Simulation summary

Bis(cyclopentadienyl)nickel adsorbed on a full inhibitor layer of (dimethylamino)trimethylsilane (bound by SiMe3(NMe2) + H* → SiC3H9* + C2H7N; 2.8 per nm²) on non-crystalline SiO$_2$ with 4.1 surface OH groups per square nanometer (1.45 nm² periodic slab model) was studied in r2SCAN+rVV10 (remark: one patch of a glass that a learned potential made; the slab has a lower form), where its shortest distance from the molecule's H to the surface's O equals 2.51 Å, its height of the precursor's Ni above the undisturbed layer's top heavy atom equals 1.6 Å and its net Bader charge of the adsorbed molecule equals 0.01 e.
H2 adsorbed on a full inhibitor layer of butylphosphonic acid (bound by BuPO3H2 + OH* → PC4H10O3* + H2O; 3.4 per nm²) on OH-terminated a-MoO$_3$ (4.1 OH/nm²) as a model for molybdenum native oxide (1.46 nm² periodic slab model) was studied in r2SCAN+rVV10 (remark: one patch of a glass that a learned potential made; the reference surface relaxed to a lower form), where its shortest distance from the molecule's H to the surface's O equals 2.61 Å and its net Bader charge of the adsorbed molecule equals 0.00 e.